First-principles data

Compound & Space group & System & Functional & Remark & Result \\
\hline
Be3MgTe4 & P-43m & - & DFT (PBEsol) & - & computed band gap 1.93 eV \\
F5PdPt & C2/c & silver substitutional on platinum (Ag_{Pt}), 1 in 4 & DFT (PBEsol) & - & density of states within about 0.4 eV of the Fermi level 0.361 states/eV per atom \\
(111) AsFe3 surface & Pm-3m & 6.2 Å film & HSE06 hybrid DFT & doubtful: it includes the strain energy of another functional's geometry & surface energy 1.27 J/m2 \\
AlCl5Y4 & C2/m & - & DFT (PBEsol) & - & volume 26.4 Å³/atom \\
HfN8Zr7 & P-6m2 & - & MGGAC & - & density of states within about 0.4 eV of the Fermi level 0.263 states/eV per atom \\
CrCu2S4 & - & neutral copper antisite on the sulfur site (Cu_{S}) in a sheet, 28-atom cell & DFT (PBEsol) & doubtful & work function 4.86 eV \\
(010) CoCu5Ti6 surface & Cmm2 & 12.9 Å film & EAM (force field) & - & surface energy 1.51 J/m2 \\
MgO16W4Zn3 & C2 & - & PET-OMAD-S (machine-learned potential) & - & transverse speed of sound in a polycrystal 2.643 km/s; elastic Debye temperature 397.9 K \\
(010) Au6CrPd2 surface & C2/m & 4.0 Å film & HSE06 hybrid DFT & not the ground state & work function 5.06 eV \\
Nb2TiV & F-43m & - & DFT (PBEsol) & - & volume 16.1 Å³/atom \\
(100) Pd2Sc3 surface & P4/mbm & 10.9 Å film & r2SCAN+rVV10 & - & work function 3.73 eV \\
PbCl2 (lead chloride) & Fm-3m & neutral native chlorine interstitial (Cl_{i}), 24-atom cell & DSH & - & net spin moment of the cell 1 μB; largest spin moment on one atom 0.473 μB \\
HfS4Se2Zr2 & P3m1 & lanthanum substitutional on hafnium (La_{Hf}), 1 in 4 & HSE06+D3(BJ) & doubtful & computed widest gap near the Fermi level 1.211 eV; net spin moment of the cell 0.000 μB; largest spin moment on one atom 0.000 μB \\
(110) CaRhZn surface & Pnma & 11.1 Å film & vdW-DF3-opt1 & - & work function 3.50 eV \\
K2PdF4 (potassium tetrafluoropalladate(II)) & C2/m & (110) slab, 15.0 Å film & HSE06 hybrid DFT & - & electron affinity 1.78 eV \\
GeMg2N4Ti & Pmn2_1 & - & DFT-LDA & doubtful: it includes the strain energy of another functional's geometry & formation energy -1.15 eV/atom \\
Ca2TiRh4As3 & P-4m2 & Pb substituting for As (4-fold site), 1 in 9 & rev-vdW-DF2 & - & density of states within about 0.4 eV of the Fermi level 0.648 states/eV per atom \\
Ta5Nb3Co8 & Cm & - & HSE06 hybrid DFT & doubtful: it includes the strain energy of another functional's geometry & formation energy 0.06 eV/atom \\
(11-20) Co2Fe2Mn3 surface & R3m & 6.0 Å film & DFT (PBEsol) & doubtful & magnetic moment 0.48 μB/atom \\
CInZr2 & R-3m & neutral missing indium atom (v_{In}), 52-atom cell, from the pure elements & r2SCAN+SOC & - & formation energy 2.36 eV \\
CdCo2Li4MgN4 & Pm & - & DFT-LDA & not the ground state & formation energy -0.45 eV/atom \\
LaIr2Al2 & P4/nmm & - & DFT (PBEsol) & - & volume 18.5 Å³/atom \\
Bi2PoSe2 & R3m & - & PET-MAD-S 1.6+D3(BJ) (machine-learned potential) & - & lowest optical phonon at the zone centre (negative if imaginary) 34.67 cm⁻¹ \\
Mg2Y3In & P4/mmm & (110) surface, 8.0 Å film & AM05 & doubtful: it includes the strain energy of another functional's geometry & surface energy 1.11 J/m2 \\